Simulation summary

Compound, Symmetry, System, Functional, Remark, Result
α-quartz SiO₂, -, "B-on-Si substitution next to H in an interstitial position, charge +1, spin 1/2, about C1 symmetry, nucleus: O with 2 Si at 1.60 to 1.64 Å, 2.63 Å from the atom with the most spin", DD-PBE0 on HSE06 geometries, "HSE06, which gave the structure, may spread the hole too far", ¹⁷O Fermi contact term -10.4 MHz; anisotropic ¹⁷O hyperfine coupling constant b (A∥ = a + 2b) -5.37 MHz; electric quadrupole interaction constant eQV_zz/h of O-17 -5.78 MHz; spin-up minus spin-down electron count in the atom's Voronoi cell 0.027 electrons
rutile TiO₂, -, "Ga-on-Ti substitution, charge +1, spin 1, about Cs symmetry, nucleus: O with 3 Ti at 1.92 to 2.02 Å, 2.75 Å from the atom with the most spin, mean of 4 alike", PBEsol on HSE06 geometries, -, ¹⁷O Fermi contact term -1.28 MHz; anisotropic ¹⁷O hyperfine coupling constant b (A∥ = a + 2b) -2.97 MHz; electric quadrupole interaction constant eQV_zz/h of O-17 1.10 MHz; spin-up minus spin-down electron count in the atom's Voronoi cell 0.037 electrons
sapphire (Al₂O₃), -, "Sb-on-Al substitution, charge -3, spin 1/2, about C1 symmetry, nucleus: O with 3 Al at 1.78 to 1.86 Å and 1 Sb at 2.34 Å, 2.34 Å from the atom with the most spin", r²SCAN on HSE06 geometries, this charge is never the stable one; in a test radical the isotropic part was over 25% off the all-electron value, ¹⁷O Fermi contact term -118 MHz; anisotropic ¹⁷O hyperfine coupling constant b (A∥ = a + 2b) -16.0 MHz
β-Ga2O3, C2/m, "C on O's site next to F on O's site, charge 0, spin 1/2, on the O site with 3 Ga at a mean 1.91 Å and the O site with 3 Ga at a mean 1.87 Å, about C1 symmetry, nucleus: O with 3 Ga at 1.80 to 1.98 Å, 2.89 Å from the atom with the most spin", DD-PBE0 on HSE06 geometries, this charge is never the stable one, ¹⁷O Fermi contact term -20.1 MHz; anisotropic ¹⁷O hyperfine coupling constant b (A∥ = a + 2b) -5.26 MHz; electric quadrupole interaction constant eQV_zz/h of O-17 6.78 MHz; spin-up minus spin-down electron count in the atom's Voronoi cell 0.037 electrons
InGaZnO4, P2/m, "Sn on Ga's site next to a vacancy of Zn, Ga and Zn ordered in rows, charge 0, spin 1/2, about C1 symmetry, nucleus: O with 1 Zn at 2.01 Å and 3 In at 2.14 to 2.18 Å, 2.72 Å from the atom with the most spin", r²SCAN on HSE06 geometries, this charge is never the stable one; in a test radical the isotropic part was over 25% off the all-electron value, ¹⁷O Fermi contact term -4.14 MHz; anisotropic ¹⁷O hyperfine coupling constant b (A∥ = a + 2b) -12.5 MHz
cassiterite (SnO₂), -, "C-on-O substitution, charge -1, spin 1/2, about C2v symmetry, nucleus: O with 3 Sn at 2.03 to 2.10 Å, 3.0 Å from the atom with the most spin, mean of 4 alike", HSE06, -, ¹⁷O Fermi contact term -9.48 MHz; anisotropic ¹⁷O hyperfine coupling constant b (A∥ = a + 2b) -2.37 MHz; electric quadrupole interaction constant eQV_zz/h of O-17 6.39 MHz; asymmetry parameter η 0.14; spin-up minus spin-down electron count in the atom's Voronoi cell 0.016 electrons; l = 0 projected spin population in the atom's PAW sphere 0.001 electrons
ordered Hf₀.₅Zr₀.₅O₂, Pc, "Ge-on-Hf substitution, polar orthorhombic phase, Hf and Zr in alternate (001) planes, charge +1, spin 1/2, about C1 symmetry, nucleus: O with 2 Hf at 2.01 to 2.24 Å and 1 Zr at 2.15 Å, 2.76 Å from the atom with the most spin", r²SCAN on HSE06 geometries, in a test radical the isotropic part was over 25% off the all-electron value, ¹⁷O Fermi contact term -10.6 MHz; anisotropic ¹⁷O hyperfine coupling constant b (A∥ = a + 2b) -9.47 MHz
monoclinic HfO₂, P2₁/c, "Ta in an interstitial position, charge +2, spin 1/2, about C1 symmetry, nucleus: O with 4 Hf at 2.15 to 2.46 Å, 1 Ta at 2.39 Å and 1 O at 2.41 Å, 2.39 Å from the atom with the most spin", HSE06, -, ¹⁷O Fermi contact term -11.3 MHz; anisotropic ¹⁷O hyperfine coupling constant b (A∥ = a + 2b) -0.84 MHz; electric quadrupole interaction constant eQV_zz/h of O-17 -2.91 MHz; asymmetry parameter η 0.35; spin-up minus spin-down electron count in the atom's Voronoi cell 0.011 electrons; l = 0 projected spin population in the atom's PAW sphere 0.001 electrons
monoclinic ZrO2, P21/c, "Cu on Zr's site, charge +1, spin 1, about C1 symmetry, nucleus: O with 2 Zr at 2.07 to 2.10 Å and 1 O at 2.30 Å, 2.72 Å from the atom with the most spin", DD-PBE0 on HSE06 geometries, "a lower, rearranged state exists", ¹⁷O Fermi contact term -20.8 MHz; anisotropic ¹⁷O hyperfine coupling constant b (A∥ = a + 2b) -56.1 MHz; electric quadrupole interaction constant eQV_zz/h of O-17 -12.0 MHz; spin-up minus spin-down electron count in the atom's Voronoi cell 0.729 electrons
wurtzite ZnO, P63mc, "Cu on Zn's site, charge +1, spin 1, about C1 symmetry, nucleus: O with 1 Cu at 1.91 Å and 3 Zn at 1.99 to 2.02 Å, 1.91 Å from the atom with the most spin", r²SCAN on HSE06 geometries, in a test radical the isotropic part was over 25% off the all-electron value, ¹⁷O Fermi contact term -10.2 MHz; anisotropic ¹⁷O hyperfine coupling constant b (A∥ = a + 2b) 5.16 MHz
sinoite (Si₂N₂O), -, "C-on-N substitution next to an O monovacancy, charge +2, spin 1/2, about C1 symmetry, nucleus: O with 2 Si at 1.62 Å, 2.81 Å from the atom with the most spin", r²SCAN on HSE06 geometries, in a test radical the isotropic part was over 25% off the all-electron value, ¹⁷O Fermi contact term -6.07 MHz; anisotropic ¹⁷O hyperfine coupling constant b (A∥ = a + 2b) -3.96 MHz
bixbyite In₂O₃, Ia3̄, "Fe-on-In substitution, charge +2, spin 3/2, on the In site with 6 O at a mean 2.18 Å, about S6 symmetry, nucleus: O with 4 In at 2.11 to 2.25 Å, 4.02 Å from the atom with the most spin, mean of 6 alike", DD-PBE0 on HSE06 geometries, -, ¹⁷O Fermi contact term -0.44 MHz; anisotropic ¹⁷O hyperfine coupling constant b (A∥ = a + 2b) -0.37 MHz; electric quadrupole interaction constant eQV_zz/h of O-17 1.81 MHz; spin-up minus spin-down electron count in the atom's Voronoi cell -0.001 electrons
quartz-type GeO₂, -, "Ge monovacancy, charge -3, spin 1/2, about C1 symmetry, nucleus: O with 2 Ge at 1.74 to 1.75 Å, 2.95 Å from the atom with the most spin", HSE06, this charge is never the stable one, ¹⁷O Fermi contact term -7.19 MHz; anisotropic ¹⁷O hyperfine coupling constant b (A∥ = a + 2b) -2.07 MHz; electric quadrupole interaction constant eQV_zz/h of O-17 -7.49 MHz; asymmetry parameter η 0.63; spin-up minus spin-down electron count in the atom's Voronoi cell 0.011 electrons; l = 0 projected spin population in the atom's PAW sphere 0.001 electrons